Simulation summary

* gas-phase silylation NbH3Cp2 + Si2H6 → NbH2(SiH3)Cp2 + SiH4: transition-state theory with Eckart tunneling on ωB97M-V//ωB97X-D3(BJ) (remark: not checked against measurements) common logarithm of the high-pressure limiting rate coefficient in cm³ molecule⁻¹ s⁻¹ at 100 °C -42.3, common logarithm of the high-pressure limiting rate coefficient in cm³ molecule⁻¹ s⁻¹ at 200 °C -36.5, common logarithm of the high-pressure limiting rate coefficient in cm³ molecule⁻¹ s⁻¹ at 300 °C -32.6, common logarithm of the high-pressure limiting rate coefficient in cm³ molecule⁻¹ s⁻¹ at 400 °C -29.9